Q: What does HSE06 hybrid DFT give for Ru on Al's site in wurtzite AlN (P63mc) (charge +2, spin 1/2, about Cs symmetry, nucleus: Al with 4 N at 1.86 to 1.96 Å, 3.18 Å from the atom with the most spin, mean of 2 alike)?
A: The quadrupole coupling eQVzz/h of ²⁷Al is 8.42 MHz, the field-gradient asymmetry η is 0.31, the net spin on the atom (in its Voronoi cell) is 0.008 electrons, the net s spin on the atom (in its PAW sphere) is 0.002 electrons, the net p spin on the atom (in its PAW sphere) is 0.005 electrons and the net d spin on the atom (in its PAW sphere) is 0.001 electrons.

Task: estimate the PBEsol on HSE06 geometries result for Al on Zr's site next to Ga on Hf's site in HfZrO4 (Pc) (polar orthorhombic phase, Hf and Zr in alternate (001) planes, charge -1, spin 1/2, about C1 symmetry, nucleus: Al with 6 O at 1.92 to 2.00 Å, part of the defect, 1.95 Å from the atom with the most spin) (remark: this charge is never the stable one).
Answer: quadrupole coupling eQVzz/h of ²⁷Al 2.92 MHz and net spin on the atom (in its Voronoi cell) -0.006 electrons

Q: What does DD-PBE0 on HSE06 geometries give for Si_Al–C_O in α-Al2O3 (R-3c) (charge +2, spin 1/2, about C1 symmetry, nucleus: Al with 5 O at 1.84 to 1.98 Å and 1 C at 2.09 Å, 2.09 Å from the atom with the most spin)?
A: The quadrupole coupling eQVzz/h of ²⁷Al is -3.51 MHz and the net spin on the atom (in its Voronoi cell) is 0.028 electrons.

Task: estimate the DD-PBE0 on HSE06 geometries result for Al on Ge's site next to a vacancy of O in rutile GeO2 (P42/mnm) (charge 0, spin 1/2, about C2v symmetry, nucleus: Al with 5 O at 1.77 to 1.86 Å, part of the defect, 3.72 Å from the atom with the most spin) (remark: this charge is never the stable one).
Answer: quadrupole coupling eQVzz/h of ²⁷Al 5.87 MHz and net spin on the atom (in its Voronoi cell) 0.035 electrons

Task: estimate the PBEsol on HSE06 geometries result for Be_Ga–Al_Ga in beta-Ga2O3 (charge +1, spin 1, on the Ga site with 4 O at a mean 1.84 Å and the Ga site with 6 O at a mean 2.00 Å, about C1 symmetry, nucleus: Al with 6 O at 1.89 to 2.00 Å, part of the defect, 4.58 Å from the atom with the most spin).
Answer: quadrupole coupling eQVzz/h of ²⁷Al 2.21 MHz and net spin on the atom (in its Voronoi cell) 0.000 electrons

Q: What does HSE06 hybrid DFT give for Al on Ga's site next to interstitial F in wurtzite GaN (P63mc) (charge 0, spin 1/2, about Cs symmetry, nucleus: Al with 1 F at 1.72 Å and 3 N at 1.87 to 1.88 Å, part of the defect, 3.11 Å from the atom with the most spin) (remark: this charge is never the stable one)?
A: The quadrupole coupling eQVzz/h of ²⁷Al is 17.9 MHz, the field-gradient asymmetry η is 0.05 and the net spin on the atom (in its Voronoi cell) is -0.001 electrons.